* 4H-SiC (P63mc), S on C's site next to Si on C's site, 4H polytype, charge 0, C1 symmetry, local vibrational mode: the 3rd highest of 3, in a phonon gap: r²SCAN fraction of the mode's kinetic energy localized on the defect's Si atom 0.40, fraction of the mode's kinetic energy on one Si atom 2.15 Å from the defect Si atom 0.21, fraction of the mode's kinetic energy on one Si atom 2.13 Å from the defect Si atom 0.16, tilt of the defect Si atom's oscillation direction away from the c-axis 29 deg